According to revTPSS, CaSrTi2O6 (P4/mmm) (remark: doubtful: it includes the strain energy of another functional's geometry) has a formation energy of -3.2 eV per atom. According to PBEsol, MgCdZnO₃ (P3m1) has a formation energy of -1.7 eV per atom.